Calculated properties

formula; case; theory; remark; result
a-In–Ga–Zn–O with cation ratio In:Ga:Zn = 3:1:2; "O atom (bonded to 3 In and 1 Zn; to 2 In and 1 Zn without the defect; 3.13 Å from the defect) at an O vacancy holding one H (charge -1; as H on metal; the missing O was bonded to 3 In and 1 Zn; nearest metals Zn at 1.7 Å, In at 2.1 Å, In at 2.4 Å, In at 2.5 Å and In at 3.5 Å)"; r2SCAN; "not checked against measurements; a learned potential made the glass; it may ionize in a larger cell; metals trap two of the electrons, and in HSE06 such forms are almost never as stable as charge +1; without the cell's charged background, about 0.2 eV higher per unit of positive charge; with the core hole its sign may differ"; "O 1s BE shift (initial state only) vs. mean O BE of the defect-free film -0.20 eV; initial-state O 1s core-level shift (CLS) from the same atom's binding energy in the pristine structure -0.18 eV"
underdense amorphous InGaZnO₄ of density 5.53 g/cm³; "O atom (bonded to 2 Ga and 1 Zn; 3.30 Å from the defect) at interstitial H (charge -1; as a hydroxyl; nearest metals Ga at 2.6 Å, Ga at 2.7 Å, Zn at 2.8 Å, In at 2.9 Å and In at 3.0 Å)"; r2SCAN; "not checked against measurements; a learned potential made the glass; metals trap two of the electrons, and in HSE06 such forms are almost never as stable as charge +1; includes a lasting rearrangement of the glass; without the cell's charged background, about 0.2 eV higher per unit of positive charge; with the core hole its sign may differ"; "O 1s BE shift (initial state only) vs. mean O BE of the defect-free film -0.11 eV; initial-state O 1s core-level shift (CLS) from the same atom's binding energy in the pristine structure 0.16 eV"
a-GaZnO (Ga:Zn = 2:1); "O atom (bonded to 1 Ga and 2 Zn; 3.27 Å from the defect) at an O vacancy holding one H (charge +1; as H on metal; the missing O was bonded to 3 Ga; nearest metals Ga at 1.8 Å, Ga at 2.0 Å, Ga at 2.3 Å, Ga at 3.3 Å and Zn at 3.4 Å)"; r2SCAN; "not checked against measurements; a learned potential made the glass; without the cell's charged background, about 0.2 eV higher per unit of positive charge; with the core hole its sign may differ"; "O 1s BE shift (initial state only) vs. mean O BE of the defect-free film -0.52 eV; initial-state O 1s core-level shift (CLS) from the same atom's binding energy in the pristine structure 0.08 eV"
a-In–Ga–Zn–O with cation ratio In:Ga:Zn = 1:3:6; "O atom (bonded to 2 Ga and 1 Zn; 2.87 Å from the defect) at an O vacancy holding one H (charge +1; as H on metal; the missing O was bonded to 1 In, 2 Ga and 1 Zn; nearest metals Ga at 1.8 Å, Zn at 1.9 Å, In at 2.6 Å, Ga at 2.9 Å and Ga at 3.3 Å)"; r2SCAN; "not checked against measurements; a learned potential made the glass; includes a lasting rearrangement of the glass; without the cell's charged background, about 0.2 eV higher per unit of positive charge; with the core hole its sign may differ"; "O 1s BE shift (initial state only) vs. mean O BE of the defect-free film -0.09 eV; initial-state O 1s core-level shift (CLS) from the same atom's binding energy in the pristine structure -0.01 eV"
a-In–Ga–Zn–O with cation ratio In:Ga:Zn = 4:2:3; "O atom (bonded to 2 In, 1 Ga and 1 Zn; 3.15 Å from the defect) at an O vacancy holding one H (charge +1; as H on metal; the missing O was bonded to 3 In; nearest metals In at 2.1 Å, In at 2.2 Å, In at 2.4 Å, In at 3.1 Å and In at 3.2 Å)"; r2SCAN; "not checked against measurements; a learned potential made the glass; without the cell's charged background, about 0.2 eV higher per unit of positive charge; with the core hole its sign may differ"; "O 1s BE shift (initial state only) vs. mean O BE of the defect-free film 0.03 eV; initial-state O 1s core-level shift (CLS) from the same atom's binding energy in the pristine structure 0.10 eV"
a-InZnO (In:Zn = 1:3); "O atom (bonded to 4 Zn; 3.39 Å from the defect) at an O vacancy (charge +2; the missing O was bonded to 2 In and 2 Zn; nearest metals In at 2.1 Å, Zn at 2.6 Å, Zn at 2.6 Å, In at 2.7 Å and Zn at 3.2 Å)"; r2SCAN; "not checked against measurements; a learned potential made the glass; includes a lasting rearrangement of the glass; without the cell's charged background, about 0.2 eV higher per unit of positive charge; with the core hole its sign may differ"; "O 1s BE shift (initial state only) vs. mean O BE of the defect-free film 0.01 eV; initial-state O 1s core-level shift (CLS) from the same atom's binding energy in the pristine structure 0.31 eV"
a-InZnO (In:Zn = 1:2); "O atom (bonded to 4 Zn; 2.90 Å from the defect) at an O vacancy (charge 0; the missing O was bonded to 1 In and 3 Zn; nearest metals In at 1.9 Å, Zn at 2.0 Å, Zn at 2.5 Å, Zn at 2.6 Å and Zn at 3.3 Å)"; r2SCAN; "not checked against measurements; a learned potential made the glass; the structure isn't a minimum in HSE06; includes a lasting rearrangement of the glass; with the core hole its sign may differ"; "O 1s BE shift (initial state only) vs. mean O BE of the defect-free film 0.10 eV; initial-state O 1s core-level shift (CLS) from the same atom's binding energy in the pristine structure 0.15 eV"
amorphous In-Ga-Zn oxide (In:Ga:Zn = 2:1:1); "O atom (bonded to 2 Ga and 1 Zn; 3.78 Å from the defect) at interstitial H (charge -1; as a hydroxyl; nearest metals Zn at 2.4 Å, Zn at 2.5 Å, In at 2.6 Å, In at 2.8 Å and In at 3.0 Å)"; r2SCAN; "not checked against measurements; a learned potential made the glass; metals trap two of the electrons, and in HSE06 such forms are almost never as stable as charge +1; without the cell's charged background, about 0.2 eV higher per unit of positive charge; with the core hole its sign may differ"; "O 1s BE shift (initial state only) vs. mean O BE of the defect-free film 0.04 eV; initial-state O 1s core-level shift (CLS) from the same atom's binding energy in the pristine structure -0.04 eV"
amorphous In-Ga-Zn oxide (In:Ga:Zn = 1:4:1); "O atom (bonded to 2 In and 1 Ga; to 2 In and 2 Ga without the defect; 2.41 Å from the defect) at an O vacancy holding one H (charge +1; as H on metal; the missing O was bonded to 1 In and 2 Ga; nearest metals Ga at 1.7 Å, Ga at 1.9 Å, In at 2.2 Å, Ga at 3.4 Å and In at 3.4 Å)"; r2SCAN; "not checked against measurements; a learned potential made the glass; without the cell's charged background, about 0.2 eV higher per unit of positive charge; with the core hole its sign may differ"; "O 1s BE shift (initial state only) vs. mean O BE of the defect-free film 0.15 eV; initial-state O 1s core-level shift (CLS) from the same atom's binding energy in the pristine structure 0.28 eV"
amorphous In-Ga-Zn oxide (In:Ga:Zn = 1:1:2); "O atom (bonded to 1 In, 1 Ga and 2 Zn; 3.29 Å from the defect) at interstitial H (charge +1; as a hydroxyl; nearest metals Zn at 2.2 Å, Zn at 2.5 Å, In at 2.6 Å, In at 2.8 Å and In at 2.8 Å)"; r2SCAN; "not checked against measurements; a learned potential made the glass; without the cell's charged background, about 0.2 eV higher per unit of positive charge; with the core hole its sign may differ"; "O 1s BE shift (initial state only) vs. mean O BE of the defect-free film 0.26 eV; initial-state O 1s core-level shift (CLS) from the same atom's binding energy in the pristine structure 0.19 eV"
Ga₂O₃ (amorphous); "O atom (bonded to 3 Ga; 3.04 Å from the defect) at an O vacancy holding one H (charge -1; as H on metal; the missing O was bonded to 3 Ga; nearest metals Ga at 1.6 Å, Ga at 1.9 Å, Ga at 2.4 Å, Ga at 3.2 Å and Ga at 3.5 Å)"; r2SCAN; "not checked against measurements; a learned potential made the glass; metals trap two of the electrons, and in HSE06 such forms are almost never as stable as charge +1; without the cell's charged background, about 0.2 eV higher per unit of positive charge; with the core hole its sign may differ"; "O 1s BE shift (initial state only) vs. mean O BE of the defect-free film -0.46 eV; initial-state O 1s core-level shift (CLS) from the same atom's binding energy in the pristine structure 0.08 eV"
a-In–Ga–Zn–O with cation ratio In:Ga:Zn = 5:1:3; "O atom (bonded to 1 In and 3 Zn; to 1 In and 2 Zn without the defect; 3.98 Å from the defect) at interstitial H (charge +1; as a hydroxyl; nearest metals Zn at 2.3 Å, In at 2.6 Å, In at 2.7 Å, In at 2.8 Å and In at 2.9 Å)"; r2SCAN; "not checked against measurements; a learned potential made the glass; without the cell's charged background, about 0.2 eV higher per unit of positive charge; with the core hole its sign may differ"; "O 1s BE shift (initial state only) vs. mean O BE of the defect-free film -0.40 eV; initial-state O 1s core-level shift (CLS) from the same atom's binding energy in the pristine structure 0.18 eV"
a-InGaO (In:Ga = 1:1); "O atom (bonded to 4 In; 3.09 Å from the defect) at an O vacancy holding one H (charge -1; as H on metal; the missing O was bonded to 3 In and 1 Ga; nearest metals In at 2.0 Å, Ga at 2.1 Å, In at 2.2 Å, In at 2.4 Å and Ga at 3.2 Å)"; r2SCAN; "not checked against measurements; a learned potential made the glass; it may ionize in a larger cell; metals trap two of the electrons, and in HSE06 such forms are almost never as stable as charge +1; without the cell's charged background, about 0.2 eV higher per unit of positive charge; with the core hole its sign may differ"; "O 1s BE shift (initial state only) vs. mean O BE of the defect-free film 0.22 eV; initial-state O 1s core-level shift (CLS) from the same atom's binding energy in the pristine structure 0.05 eV"
a-In–Ga–Zn–O with cation ratio In:Ga:Zn = 4:1:1; O atom (neighbours In at 2.16 Å (which has 6 O), In at 2.17 Å (6 O), In at 2.25 Å (5 O), In at 2.45 Å (6 O)), defect-free, quenched sample 3; r2SCAN; "not checked against measurements; a learned potential made the glass"; O 1s BE shift (initial state only) vs. mean O BE of the defect-free film 0.08 eV
a-In–Ga–Zn–O with cation ratio In:Ga:Zn = 1:2:1; "O atom (bonded to 2 In and 1 Ga; 2.95 Å from the defect) at an O vacancy (charge +2; the missing O was bonded to 2 In and 1 Ga; nearest metals Ga at 2.0 Å, In at 2.0 Å, In at 2.9 Å, In at 3.4 Å and Ga at 3.5 Å)"; r2SCAN; "not checked against measurements; a learned potential made the glass; includes a lasting rearrangement of the glass; without the cell's charged background, about 0.2 eV higher per unit of positive charge; with the core hole its sign may differ"; "O 1s BE shift (initial state only) vs. mean O BE of the defect-free film -0.14 eV; initial-state O 1s core-level shift (CLS) from the same atom's binding energy in the pristine structure 0.16 eV"